bismuth(I) iodide (BiI) (Fm-3m); PBE (remark: doubtful: it includes the strain energy of another functional's geometry); formation energy 0.18 eV per atom; vs measured: BiI (C2/m): formation enthalpy -13.33 kcal/mol, or -0.289 eV/atom (298 K)
karrooite (MgTi2O5) (Cmcm), +4.5% shear strain between [010] and [001]; CHGNet 0.3.0 (machine-learned potential); strain energy per atom 4.010 meV per atom; shearing stress (τ) 2.409 GPa
Na5LiSe6 (Amm2); LDA (remark: doubtful); density of states within about 0.4 eV of the Fermi energy 0.364 states/eV per atom
TiNb2CN2 (P3m1), +2.4% uniaxial strain along [11-20], other dimensions held; r2SCAN; density of states within about 0.2 eV of the Fermi energy 0.465 states/eV per atom; strain energy per atom 8.481 meV per atom; σ_uniaxial (tensile > 0) 10.94 GPa